Q: What does LAK ΔSCF on r2SCAN geometries give for a Ga atom (neighbours O at 1.82, 1.93 and 1.94 Å; H at 1.54 Å; nearest metal Zn at 3.09 Å; 1.54 Å from the defect) at an O vacancy holding one H (charge +1; as H on metal; the missing O was bonded to 2 Ga and 1 Zn; nearest metals Ga at 1.8 Å, Ga at 2.7 Å, Zn at 3.0 Å, Zn at 3.5 Å and Ga at 3.6 Å) in a-GaZnO (Ga:Zn = 1:1) (remark: not checked against measurements; a learned potential made the glass; without the cell's charged background, about 0.2 eV higher per unit of positive charge)?
A: The core-level Ga 2p binding-energy shift (relative to its element's mean in the defect-free film) is 0.46 eV.

Task: estimate the r2SCAN ΔSCF on HSE06 geometries result for a Ga atom (bonded to 1 F at 1.77 Å and 3 N at 1.93 to 1.96 Å; bonded to the added F; 0.8 Å into the GaN from the interface at the Ga face (0001) of GaN) at an O vacancy with added 2 F (charge 0; 0.9 Å into the amorphous SiO2 from the interface at the Ga face (0001) of GaN) in a stack of SiO2 on polar-face GaN (remark: atoms' shifts narrowly missed their lab check; one small model of the interface).
Answer: core-level Ga 2p binding-energy shift (relative to the mean line inside the GaN without the defect) -0.02 eV

Q: What does HSE06 ΔSCF on r2SCAN geometries give for a Ga atom (with a share of the trapped electrons; neighbours O at 1.87, 1.88 and 1.97 Å; nearest metal In at 2.67 Å; 1.79 Å from the defect) at an O vacancy holding one H (charge -1; as H on metal; the missing O was bonded to 1 In and 2 Ga; nearest metals In at 1.8 Å, Ga at 1.8 Å, Ga at 2.4 Å, Zn at 2.8 Å and In at 2.9 Å) in amorphous indium gallium zinc oxide with an atomic ratio of In:Ga:Zn = 2:3:1 (remark: not checked against measurements; a learned potential made the glass; metals trap two of the electrons, and in HSE06 such forms are almost never as stable as charge +1; without the cell's charged background, about 0.2 eV higher per unit of positive charge)?
A: The core-level Ga 2p binding-energy shift (relative to its element's mean in the defect-free film) is -0.21 eV.

Q: What does HSE06 ΔSCF on r2SCAN geometries give for a Ga atom (neighbours O at 1.83, 1.83 and 1.94 Å; H at 1.58 Å; nearest metal Ga at 3.05 Å; 1.58 Å from the defect) at an O vacancy holding one H (charge +1; as H on metal; the missing O was bonded to 3 Ga; nearest metals Ga at 1.9 Å, Ga at 2.2 Å, Ga at 2.6 Å, Ga at 2.7 Å and Ga at 2.9 Å) in amorphous-phase Ga2O3 (remark: not checked against measurements; a learned potential made the glass; without the cell's charged background, about 0.2 eV higher per unit of positive charge)?
A: The core-level Ga 2p binding-energy shift (relative to its element's mean in the defect-free film) is -0.24 eV.

Q: What does LAK ΔSCF on r2SCAN geometries give for a Ga atom (neighbours O at 1.83, 1.86, 1.88, 1.98 and 2.28 Å; nearest metal Ga at 2.88 Å; 2.76 Å from the defect) at interstitial H (charge +1; as a hydroxyl; nearest metals Ga at 2.4 Å, In at 2.6 Å, Ga at 2.7 Å, In at 2.7 Å and Ga at 2.8 Å) in a-InGaO (In:Ga = 2:1) (remark: not checked against measurements; a learned potential made the glass; without the cell's charged background, about 0.2 eV higher per unit of positive charge)?
A: The core-level Ga 2p binding-energy shift (relative to its element's mean in the defect-free film) is 0.35 eV.

Q: What does HSE06 ΔSCF on r2SCAN geometries give for a Ga atom (neighbours O at 1.85, 1.89 and 1.93 Å; H at 1.55 Å; nearest metal Ga at 3.06 Å; 1.55 Å from the defect) at interstitial H (charge -1; as H on metal; nearest metals Ga at 1.6 Å, Ga at 2.9 Å, In at 3.4 Å, In at 3.4 Å and Ga at 3.5 Å) in amorphous In-Ga oxide (In:Ga = 1:5) (remark: not checked against measurements; a learned potential made the glass; usually not the lowest form at this charge; without the cell's charged background, about 0.2 eV higher per unit of positive charge)?
A: The core-level Ga 2p binding-energy shift (relative to its element's mean in the defect-free film) is -0.32 eV.